DFT results

crystal  symmetry  method  Sommerfeld coefficient γ in r2SCAN [mJ/(mol K²)]
HfTa2Nb4  I4/mmm  r2SCAN with the coupling to phonons  66.74